Ruddlesden-Popper phase Sr5Ti4O13 with 1 La-for-Sr and 1 Na-for-Sr substitutions per 2 formula units, most stable ordering found, fully relaxed to zero stress, space group P1, a ≤ b in the undistorted Ruddlesden-Popper cell; PBEsol on r²SCAN+rVV10 geometries (remark: not checked against measurements); mean O Born charge Z* parallel to a -3.08 e; ⟨Z*bb⟩ of O -3.08 e; Born effective charge along c averaged over all O ions -2.79 e